DFT results

Calculations on a surface Al atom (bonded to 3 N, and to N of the adsorbate; 0.1 Å above the adsorbate-free surface's top heavy atom; one of 2 alike) beside intact adsorbed Hf(NEtMe)4 on clean AlN(10-10) slab (coverage = 0.59/nm2) with r²SCAN on r²SCAN+rVV10 geometries (remark: partly dissociated, with a bond stretched by over 18%; at best metastable, as a reacted form is lower) yield a ground-state Bader charge of Al of 2.39 e, a net Bader charge of the core-ionized aluminum atom, core-hole charge included of 2.67 e and a spread of the Al 2p3/2 initial-state shifts across like atoms (highest minus lowest) of 0.19 eV. Calculations on a surface Al atom (bonded to 9 Al, and to Al of the adsorbate; level with the adsorbate-free surface's top heavy atom; one of 2 alike) beside the adsorbed product of the step AlHMe2 → AlMe2* + H* on bare Al(111) surface (coverage = 0.91/nm2) with r²SCAN on r²SCAN+rVV10 geometries (remark: the product may have lower forms) yield a ground-state Bader charge of Al of -0.10 e, a net Bader charge of the core-ionized aluminum atom, core-hole charge included of -1.59 e and a spread of the Al 2p3/2 initial-state shifts across like atoms (highest minus lowest) of 0.25 eV. Calculations on cleavage along a (0001) plane doped with Al at Ru sites in hexagonal ruthenium (Ru) (P63/mmc) (Al in the uncleaved crystal, Al areal density 15.79 nm⁻², i.e. 1 per 2D primitive cell, uncharged cell, interlayer spacing 2.13 Å at the cut) with r²SCAN yield a q_Bader(Al) of 1.85 e, a closest Al-Ru contact of 2.612 angstrom and an elongation along the sheet normal of -0.16 angstrom.